Computed values

C2 Ge1 N8 Si3 (space group Pm) | r2SCAN meta-GGA | effective mass of electrons: 0.48 mₑ
Ba2 Nb1 O6 Ti1 (space group Fm-3m) | DFT (PBEsol) | enthalpy of formation: -3.12 eV atom⁻¹
HfZrO4 (space group P21/m), neutral O vacancy (site 1 of 4), 24-atom cell | DFT (PBEsol) | largest displacement magnitude among host-lattice atoms: 0.117 Å
Lu1 O3 Y1 (space group P3m1) | HSE06@PBE | theoretical smallest direct gap: 5.945 eV